Compound; Space group; System; Functional; Remark; Result; expt.
NbTe4; C2/c; Bi-on-Nb substitution, 1 in 6; DFT-r2SCAN; doubtful: it includes the strain energy of another functional's geometry; substitution energy 2.64 eV; -
Ti4GaAlN2; P-6m2; -; PET-OMAD-S (machine-learned potential); -; "elastic constant C44 111.3 GPa; Poisson's ratio (Hill average) 0.219; longitudinal speed of sound in a polycrystal 7.397 km/s; transverse speed of sound in a polycrystal 4.435 km/s; elastic Debye temperature 625.2 K"; -
ScRuIn; I4mm; (110) surface, 9.5 Å film; vdW-DF3-opt1; -; calculated band gap 0.00 eV; -
Ir2AuZn4; Cmmm; neutral vacancy on the Au sublattice, 28-atom cell; DFT-r2SCAN; -; density of states within about 0.4 eV of the Fermi level 0.299 states/eV per atom; -
Y7CoIrTe2; Cm; -; DFT-r2SCAN; -; formation energy -0.85 eV/atom; -
Ca2TiRh4As3; P-4m2; -; r2SCAN+SOC; -; density of states within about 0.4 eV of the Fermi level 0.570 states/eV per atom; -
Pt12AuSb3; P4/mmm; neutral Sb self-interstitial, 32-atom cell; OFR2; doubtful: the cell's symmetry or starting geometry may have kept it from a lower structure; density of states within about 0.4 eV of the Fermi level 0.652 states/eV per atom; -
TiNbW2N4; Pmm2; neutral vacancy on the W sublattice (site 2 of 2), 32-atom cell; DFT-r2SCAN; -; density of states within about 0.4 eV of the Fermi level 0.236 states/eV per atom; -
Ti3Ag2; I4/mmm; Zn-on-Ag substitution, 1 in 18; DFT-PBEsol; -; density of states within about 0.4 eV of the Fermi level 1.112 states/eV per atom; -
elpasolite-type K2LiFeF6; Fm-3m; neutral Li-on-Fe antisite defect, 40-atom cell; DFT-PBEsol; -; "net spin moment of the cell 13 μB; largest spin moment on one atom 3.449 μB"; -
Sc4CNSe2; P2/m; neutral N-on-C antisite defect, 32-atom cell, from the pure elements; PET-OMAD-S (machine-learned potential); -; formation energy -2.26 eV; -
TaMnRuGa; F-43m; (110) surface, 8.5 Å film; DFT-HSE06; doubtful: it includes the strain energy of another functional's geometry; surface energy 1.30 J/m2; -
TaNbMoMn; P4mm; (110) surface, 8.8 Å film; MS0; doubtful: it includes the strain energy of another functional's geometry; surface energy 2.85 J/m2; -
YNb2B6; P6/mmm; (10-10) surface, 18.8 Å film; DFT-r2SCAN; -; work function 5.04 eV; -
In3GaS4Te2; Cm; -; EV93; -; density of states within about 0.4 eV of the Fermi level 0.059 states/eV per atom; -
Cs3NaTe4; Immm; (100) surface, 8.6 Å film; r2SCAN+D3(BJ); -; work function 3.01 eV; -
Y3Si2; P4/mbm; Al substituting for Si, 12.5% Al; MS-PBEl; -; density of states within about 0.4 eV of the Fermi level 0.778 states/eV per atom; -
Sc13Cu11B2O26; P1; far pair; r2SCAN+rVV10; doubtful: the cells may differ in a second way, such as a distortion that only some of them made, so their differences needn't come from the stated change; interaction energy of the pair (negative for attraction) -3.758 eV; -
Ba3SrCa2; P4/mmm; (110) surface, 13.2 Å film; WC; -; surface energy 0.59 J/m2; -
NiRhF6; P312; neutral H interstitial, 24-atom cell; DFT-r2SCAN; -; "net spin moment of the cell 8 μB; largest spin moment on one atom 1.804 μB"; -
CaCu2Bi2O4Se2; I4/mmm; neutral vacancy on the Bi sublattice, 33-atom cell, from the pure elements; SOGGA11; doubtful: it includes the strain energy of another functional's geometry; formation energy 5.93 eV; -
CaGeO3; I4/mcm; -; DFT-HSE06; -; formation energy -2.34 eV/atom; CaGeO3 (triclinic, P-1): formation enthalpy -1285.3 kJ/mol (298 K)
tetragonal Mo5Si3; -; vanadium-on-Mo substitution (6-fold site), 5% V; DFT-PBEsol; -; density of states within about 0.4 eV of the Fermi level 0.644 states/eV per atom; -
MnPtAl; P63/mmc; -; DFT-PBEsol; -; volume 14.1 Å³/atom; -
MnPd3Au2Ni6; Pmm2; -; DFT-PBEsol; doubtful; net magnetic moment 0.64 μB/atom; -
Rb2HfF6; P-3m1; Cs-on-Rb substitution, 1 in 6; DFT-PBEsol; -; "lattice constant a 6.123 Å; lattice constant c 4.824 Å; mean distance from the doped site to its 12 nearest neighbours 3.103 Å; change in volume per atom 2.358 %"; -
Cd3SnSe4; I-42m; -; DFT-PBEsol; -; hole mass (harmonic mean over directions) 0.716 m_e; -
BeCdO2; I-42d; (110) surface, 9.8 Å film; DFT-r2SCAN; -; electron affinity 3.97 eV; -
Sn3Ge8Si3; Cm; Ga substituting for Ge (site 5 of 8), 1 in 16; DFT-PBEsol; doubtful: it relaxed to a cell whose proportions differ from the given one's by over 8%; substitution energy -0.04 eV; -
BaSrPt4GeSb3; I212121; -; OFR2; -; density of states within about 0.4 eV of the Fermi level 0.482 states/eV per atom; -
Cs2Te3; Cmc21; Ba-on-Cs substitution (8-fold site), 8.33% Ba; rev-vdW-DF2; -; calculated gap between filled and empty levels 0.000 eV; -
ZnSe; Pmmn; (010) surface, 12.3 Å film; DFT-HSE06; -; ionization energy 6.21 eV; ZnSe (F-43m): ionisation energy 6.82 eV (vacuum-cleaved surface)